First-principles data

Formula; Symmetry; Functional; Result
CaHfN2; R-3m; DFT-HSE06; "a-axis length 3.279 Å; lattice constant c 16.75 Å; calculated density 7.878 g/cm^3; average nearest-neighbor distance 2.296 Å; average bond length from Hf to its 6 closest atoms 2.235 Å"
SrPbSb₂O₄Cl₂; Amm2; DFT-HSE06; ΔE_f -1.72 eV atom⁻¹